{"formula": "2H-AlN", "case": "complex formed by Hf replacing Al and Li replacing Al (Hf_Al–Li_Al), charge +1, spin 1, about Cs symmetry, nucleus: Al with 4 N at 1.87 to 1.89 Å, 1.89 Å from the atom with the most spin, mean of 2 alike, the lower in isotropic coupling's size of 2 such", "xc": "HSE06", "remark": "the isotropic part lacks core polarization", "²⁷Al Fermi contact coupling A_iso [MHz]": -13.8, "²⁷Al dipolar hyperfine coupling b (A∥ = a_iso + 2b) [MHz]": 0.59}
{"formula": "alpha-Al2O3", "case": "complex formed by C replacing O and Zr replacing Al (C_O–Zr_Al), charge 0, spin 1/2, about C1 symmetry, nucleus: Al with 5 O at 1.83 to 2.07 Å and 1 C at 1.94 Å, 1.94 Å from the atom with the most spin", "xc": "PBEsol on HSE06 geometries", "remark": "the isotropic part lacks core polarization", "²⁷Al Fermi contact coupling A_iso [MHz]": -24.7, "²⁷Al dipolar hyperfine coupling b (A∥ = a_iso + 2b) [MHz]": 2.01}